First-principles data

At the HSE06 level, In2MoO6 (P42/mnm) shows a lattice thermal conductivity in its best direction at 300 K by the Boltzmann equation in HSE06 of 5.98 W/(m K).

At the r2SCAN+rVV10 level, the trigonal Cs₆HgO₂ (21̄1̄1) surface (No. 162) shows a surface energy of 0.1 J/m².

At the PBEsol level, the rhombohedral Ti₃N₂ (101̄4) surface (No. 167) shows a surface energy of 2.6 J/m².

According to r2SCAN+rVV10, KDyCdTe3 (Cmcm) has a formation energy of -1.3 eV per atom.